At the HSE06 level, monoclinic Sn4H8N2S2 (C2/c) (+1% biaxial strain parallel to (001)) shows a calculated electronic band gap of 2.58 eV. According to PET-OMat-S (machine-learned potential), hexagonal Nb2Mn3Au (P63/mmc) has a VRH shear modulus G of 68.61 GPa, a Hill Young's modulus EH of 182.6 GPa, a C11 of 277.1 GPa, a C12 of 148.3 GPa, a C13 of 118.3 GPa and a C33 of 290.3 GPa. According to WC, cubic MgCoIrSn (F-43m) has a total magnetic moment per atom of 0.06 μ_B/atom. According to PET-OMAD-S+D3(BJ) (machine-learned potential), monoclinic Hf3Si3N8 (C2) has an enthalpy of formation of -1.40 eV atom⁻¹. At the r2SCAN+SOC level, tetragonal Re4Fe2PtNi3 (P4mm) shows a near-Fermi-level density of states (DOS, window half-width ≈ 0.2 eV) of 0.853 states/eV per atom, a highest spin magnetic moment among all atomic sites of 2.421 μB and a largest orbital moment magnitude on any atom of 0.122 μB. According to HSE06, cubic Cu2CoSn (F-43m) (in the Au2CoSn lattice) has a total magnetic moment per atom of 0.48 μ_B/atom. According to HSE06, rhombohedral Fe2Mn2Pd3 (R3m) (remark: not the ground state) has a calculated electronic band gap of 0.00 eV. At the HSE06+D3 level, rhombohedral Sr2TeI2 (R-3m) shows a V/N of 42.9 Å3/atom. At the LDA level, FePtAl2 (P4/mmm) shows an elastic-constant Debye temperature TD of 445.4 K. According to PBEsol, monoclinic Bi3Te2S2 (C2/m) has a near-Fermi-level density of states (DOS, window half-width ≈ 0.2 eV) of 0.410 states/eV per atom. At the MS-B86bl level, tetragonal zirconium nitride iodide (ZrNI) (P4/nmm) shows a calculated electronic band gap of 2.02 eV. At the r2SCAN+D3(BJ) level, TeS2 (P63/mmc) shows a relative total energy (P212121 phase taken as zero) of 196.5 meV/atom. According to WC, MgLa2CrO6 (R-3) (-0.8% biaxial strain in the (0001) plane) has a near-Fermi-level density of states (DOS, window half-width ≈ 0.2 eV) of 0.524 states/eV per atom, a spin polarisation of the electronic states near the Fermi level of 100 % and a highest spin magnetic moment among all atomic sites of 1.725 μB. At the r2SCAN level, hexagonal MoAu5 (P-62m) (+2% biaxial strain parallel to (0001)) shows a total magnetic moment per atom of 0.24 μ_B/atom. According to PBEsol, K2PdTe2 (Cmc21) has an electron effective mass of 0.47 m_0. At the PET-OMAD-S (machine-learned potential) level, Mg4In4Ga (Cm) shows an enthalpy of formation of -0.08 eV atom⁻¹.